An N atom (bonded to 2 C and Mo, and to Al of the surface) of intact adsorbed Mo(NtBu)2(NMe2)2 on a-Al2O3 (7.2 OH/nm²) (coverage 0.45 × 10¹⁴ cm⁻²) was studied in PBEsol ΔSCF on r2SCAN+rVV10 geometries (remark: not checked against measurements; one small patch, and a learned potential made the glass; the surface is metastable, as it has a lower form; at best metastable, as a reacted form is lower; a bond of the surface opens), where its core-level N 1s binding-energy shift (relative to N bonded to 2 C and Mo in gaseous Mo(NtBu)2(NMe2)2) equals 0.88 eV. A sulfur-for-oxygen substitution (S_O) in monoclinic gallium oxide (charge +1, spin 1/2, on the O site with 3 Ga at a mean 1.91 Å, about C1 symmetry, nucleus: O with 3 Ga at 1.85 to 1.92 Å, 3.24 Å from the atom with the most spin) was studied in HSE06 (remark: this charge is never the stable one), where its principal ¹⁷O hyperfine value (smallest in size) equals -5.89 MHz, its principal ¹⁷O hyperfine value (middle in size) equals -6.15 MHz, its principal ¹⁷O hyperfine value (largest in size) equals -20.4 MHz and its core-polarization part of the isotropic ¹⁷O hyperfine coupling equals 3.71 MHz. Within LAK on r2SCAN geometries, a Ga atom (bonded to 4 O at 1.82 to 1.86 Å) (the lower in coupling of 2 such) in non-crystalline In–Ga–Zn oxide with [In]:[Ga]:[Zn] = 2:1:2 (sample 5, generated by quenching, no defect introduced) (remark: such values missed their lab check; a learned potential made the glass) is found to have a quadrupole coupling C_Q of ⁷¹Ga of -6.0 MHz. Within ωB97M-V without VV10//ωB97X-D3(BJ), gaseous TaCl4(Me-amd) (name: tetrachloro(N,N'-dimethylacetamidinato)tantalum) (remark: not checked against measurements) is found to have a mean static electronic polarizability of 24.8 Å³.